Calculated properties

- ZrO2 in Pca21, interstitial Ar: r²SCAN shortest Ar–Zr bond length, q = +4 2.49 Å, shortest Ar–O bond length, q = -1 2.43 Å